Calculated properties

With MACE-MPA-0 (machine-learned potential), we obtain for O2SrZn (R-3m) a lowest q = 0 optical phonon frequency ν_opt (minus sign if imaginary) of 123.6 cm-1.
With SevenNet-0 (machine-learned potential), we obtain for Ga3InPSb3 (P3m1) a lowest q = 0 optical phonon frequency ν_opt (minus sign if imaginary) of 31.40 cm-1.
Calculations on Fe4Hf3Zr (P4/mmm) with PET-OMat-S (machine-learned potential) yield a lowest q = 0 optical phonon frequency ν_opt (minus sign if imaginary) of 54.05 cm-1.
Calculations on B2Ir (Pmmn) with DFT-PBEsol yield a lowest q = 0 optical phonon frequency ν_opt (minus sign if imaginary) of 65.44 cm-1, a R(589 nm) of 51.56 %, a RI at 589 nm of 2.219, a k (589 nm) of 2.822, a RI at 193 nm of 2.387 and a k (193 nm) of 1.751.